Computed values

ordered GeS0.5Se0.5, nanosheet, +4.8% biaxial strain in its plane by PET-MAD-S 1.6 (machine-learned potential) (remark: doubtful: it relaxed to a cell whose proportions differ from the given one's by over 8%; without LO-TO splitting) -> highest Γ-point phonon frequency 328 1/cm
Y2CaSe4 in P3m1, at 1.5 GPa by GGA-PBEsol -> V/N 33.1 Å3/atom